First-principles data

At the PET-MAD-S 1.6 (machine-learned potential) level, a neutral Cd vacancy (site 6 of 6) in Cd3SSe2 [P3m1] (36-atom cell, from the pure elements) shows a defect formation energy of 3.51 eV.
At the PBEsol level, monoclinic F4 Nb1 O1 Tl1 [#5] shows a calculated lowest direct bandgap of 4.157 eV.
According to HSE06, the (100) surface plane of tetragonal Ge3 La1 Os1 [#107] (8.8 Å thick film) (remark: doubtful: it includes the strain energy of another functional's geometry) has a specific surface energy of 1.28 J m⁻².
According to HSE06, triclinic Au1 C12 Mg7 [#1] (near configuration) has a calculated maximum bandgap in the neighbourhood of the Fermi energy of 0.922 eV and a calculated ε(lowest unoccupied) − ε(highest occupied) of 0.922 eV.
At the r2SCAN+SOC level, the (101) surface plane of tetragonal Ba5 Ca1 Mg4 [#123] (8.4 Å thick film) (remark: doubtful: it includes the strain energy of another functional's geometry) shows a specific surface energy of 0.49 J m⁻².
At the HSE06 level, the (001) surface plane of orthorhombic Au1 Sr2 [#58] (4.5 Å thick film) (remark: doubtful: it includes the strain energy of another functional's geometry) shows a specific surface energy of 0.51 J m⁻².
According to HSE06, a neutral H interstitial in LaY4Se5 [R-3m] (30-atom cell, from the pure elements) (remark: doubtful: it includes the strain energy of another functional's geometry) has a defect formation energy of -0.16 eV.
According to r2SCAN, In_Ag in tetragonal Ag4 Ba1 La3 [#123] (1 of 16 replaced) has a lattice parameter a of 5.508 angstrom, a lattice parameter c of 7.730 angstrom, an avg. dopant–NN distance (14 neighbors) of 3.603 angstrom and a volume change per atom of 0.829 %.